Calculated properties

formula; symmetry; system; method; remark; result
PdTe2 (palladium ditelluride); P-3m1, no. 164; V as a dilute alloying solute; r2SCAN+rVV10; it replaces Pd; "dissolution energy at saturation 0.62 eV; relaxation volume ΔV_rel 0.9 Å³ per solute atom; impurity magnetic moment 2.2 Bohr magnetons"
Co2Si; Pnma; dilute Sb solute; r²SCAN; it replaces Si; "dissolution energy at saturation 1.59 eV; relaxation volume ΔV_rel 9.4 Å³ per solute atom"
D019 Co3W; -; Zn as a dilute alloying solute; r²SCAN; it replaces Co; "dissolution energy at saturation 0.52 eV; relaxation volume ΔV_rel 2.6 Å³ per solute atom"
TaFe2 intermetallic; P63/mmc, no. 194; Mn as a dilute alloying solute; r²SCAN; it replaces Ta; "dissolution energy at saturation 0.12 eV; relaxation volume ΔV_rel -3.2 Å³ per solute atom; impurity magnetic moment 3.6 Bohr magnetons"
V3Se4 (vanadium selenide); C2/m, no. 12; P as a dilute alloying solute; r²SCAN; it replaces Se; "dissolution energy at saturation 0.73 eV; relaxation volume ΔV_rel -6.1 Å³ per solute atom"
NaCl-type manganese mononitride; -; dilute O dopant on a N site (ON); r²SCAN; -; "dissolution energy at saturation 0.27 eV; relaxation volume ΔV_rel 2.9 Å³ per solute atom"
La10Si8O3; P6/mmm, no. 191; dilute N dopant on an O site (NO); r²SCAN; -; "dissolution energy at saturation -0.24 eV; relaxation volume ΔV_rel 3.1 Å³ per solute atom"
BaNi9As5 (barium nickel arsenide); P63/mmc, no. 194; Y as a dilute alloying solute; r²SCAN; it replaces Ba; "dissolution energy at saturation 0.79 eV; relaxation volume ΔV_rel -5.6 Å³ per solute atom"